{"compound": "monoclinic Zr8Co2Zn", "space_group": "C2/m", "method": "DFT (r2SCAN)", "net magnetic moment [μB per atom]": 0.00}
{"compound": "Ca3Cu2Zn3", "space_group": "Cmcm", "method": "DFT (r2SCAN)", "interband ε2 (3 eV)": 5.2, "interband ε2 (5 eV)": 3.2}
{"compound": "AlMo4Te4Se4", "space_group": "F-43m", "method": "DFT (r2SCAN)", "nearest neighbours (Mo–Se) [Å]": 2.48, "nearest neighbours (Al–Te) [Å]": 2.55}
{"compound": "triclinic C10H12ClN3O", "space_group": "P-1", "method": "r2SCAN+rVV10", "distance to the next valence band [eV]": 0.00}